First-principles data

Crystal	Symmetry	Theory	Remark	Alloy formation enthalpy from the R-3c parent compounds Sr3Pt and Sr3Ag [meV per atom]
Sr12AgPt3	R-3	SG4	doubtful: it includes the strain energy of another functional's geometry	-5.019